Simulation summary

We ran PBEsol on a film, in (110) orientation, of ZrTiCoPd intermetallic (about 8 Å thick (on the ordered crystal's own axes), with Ni for the outermost Co) and found that its mean nearest-neighbour distance is 2.517 Å, its thickness between the outermost atoms is 6.461 Å and its substituent–host nearest-neighbor distance in the film is 2.367 Å.

When the (110) face of Pt3Ag5 intermetallic in P4/mmm (9.9 Å film) is calculated with r2SCAN, the mean nearest-neighbour distance is 2.788 Å, the height difference between the highest and lowest nuclei in the film is 8.277 Å and the minimum distance between any two atoms is 2.673 Å.

We ran r2SCAN on the (11-20) face of LaNiCuGa intermetallic in R3m (8.4 Å film) and found that its mean nearest-neighbour distance is 2.499 Å, its height difference between the highest and lowest nuclei in the film is 6.542 Å and its minimum distance between any two atoms is 2.367 Å.

When the (100) face of silver thioarsenate in I-42m (11.3 Å film) is calculated with HSE06, the mean nearest-neighbour distance is 2.288 Å, the height difference between the highest and lowest nuclei in the film is 11.54 Å and the minimum distance between any two atoms is 2.135 Å.

When the (100) face of Ni7GaAs2 (nickel gallium arsenide) in I4/mmm (7.2 Å film) is calculated with r2SCAN, the mean nearest-neighbour distance is 2.321 Å and the minimum distance between any two atoms is 2.281 Å.

We ran r2SCAN on the (100) surface of La2Pt2In in P4/mbm (7.8 Å film) and found that its mean nearest-neighbour distance is 2.909 Å, its height difference between the highest and lowest nuclei in the film is 6.520 Å and its minimum distance between any two atoms is 2.887 Å.

When the (100) face of SrCu2AsSb in P4/nmm (8.8 Å film) is calculated with r2SCAN, the mean nearest-neighbour distance is 2.651 Å, the height difference between the highest and lowest nuclei in the film is 7.160 Å and the minimum distance between any two atoms is 2.481 Å.

We ran r2SCAN on the (100) surface of Pt4Ag in C2/m (12.2 Å film) and found that its mean nearest-neighbour distance is 2.695 Å, its height difference between the highest and lowest nuclei in the film is 11.06 Å and its minimum distance between any two atoms is 2.626 Å.

We ran PBEsol on the (010) face of MnFe4PtNi2 intermetallic in Cm (4.1 Å film) and found that its mean nearest-neighbour distance is 2.376 Å, its height difference between the highest and lowest nuclei in the film is 2.991 Å and its minimum distance between any two atoms is 2.300 Å.

We ran r2SCAN on the (100) surface of MgHf2Ni2 in P4/mbm (7.2 Å film) and found that its mean nearest-neighbour distance is 2.563 Å, its height difference between the highest and lowest nuclei in the film is 5.698 Å and its minimum distance between any two atoms is 2.512 Å.

When the (010) face of MgCdZnSe3 (magnesium cadmium zinc selenide) in Imm2 (4.2 Å film) is calculated with HSE06, the mean nearest-neighbour distance is 2.460 Å, the height difference between the highest and lowest nuclei in the film is 2.795 Å and the minimum distance between any two atoms is 2.373 Å.

When the (10-10) face of TaIrRh intermetallic in P6_3/mmc (3.8 Å film) is calculated with r2SCAN, the mean nearest-neighbour distance is 2.420 Å, the height difference between the highest and lowest nuclei in the film is 2.675 Å and the minimum distance between any two atoms is 2.265 Å.

We ran r2SCAN on the (101) face of Fe5Ir intermetallic in P4/mmm (10.7 Å film) and found that its mean nearest-neighbour distance is 2.478 Å, its height difference between the highest and lowest nuclei in the film is 9.943 Å and its minimum distance between any two atoms is 2.391 Å.

When the (001) face of rubidium pentafluoroantimonate in Cmcm (6.8 Å film) is calculated with r2SCAN, the mean nearest-neighbour distance is 2.236 Å, the height difference between the highest and lowest nuclei in the film is 5.619 Å and the minimum distance between any two atoms is 1.974 Å.

When the (010) face of CaLaIrCu intermetallic in Amm2 (10.1 Å film) is calculated with r2SCAN, the mean nearest-neighbour distance is 2.742 Å, the height difference between the highest and lowest nuclei in the film is 8.379 Å and the minimum distance between any two atoms is 2.512 Å.

When the (10-11) face of Ir3Cu2 intermetallic in R-3m (4.6 Å film) is calculated with r2SCAN (remark: doubtful: the cells may differ in a second way, such as a distortion that only some of them made, so their differences needn't come from the stated change), the mean nearest-neighbour distance is 2.484 Å and the minimum distance between any two atoms is 2.434 Å.